amorphous InGaZnO4 (cooled at 3 K/ps), O atom (neighbours Ga at 1.82 Å (which has 4 O), Zn at 1.98 Å (5 O), Zn at 2.03 Å (4 O), In at 2.24 Å (6 O); 2.3 Å from the defect) at an O vacancy (charge +2; the missing O was bonded to 2 Ga and 2 Zn; nearest metals Ga at 2.1 Å, Zn at 2.2 Å, Zn at 2.3 Å, Ga at 2.3 Å and In at 3.4 Å) by DFT (r2SCAN) (remark: not checked against measurements; a learned potential made the glass; without the cell's charged background, about 0.2 eV higher per unit of positive charge; with the core hole its sign may differ) => initial-state O 1s core-level shift (CLS) from the mean O binding energy in the defect-free film 0.03 eV, change in the atom's initial-state O 1s binding energy on introducing the defect 0.95 eV